{"compound": "Sc₃NiSi₃ (001) surface", "space_group": "C2/m", "system": "spin-paired calculation", "method": "DFT-r2SCAN", "surface formation energy [J m-2]": 1.52}
{"compound": "AgCdAlTe₃", "space_group": "I4̄2d", "method": "at 0 K, r²SCAN", "maximum rij^S [pm/V]": 5.41, "clamped Pockels figure of merit n³r maximised over direction [pm/V]": 112.4, "maximum clamped n³r/ε (ε along the applied field) [pm/V]": 11.15}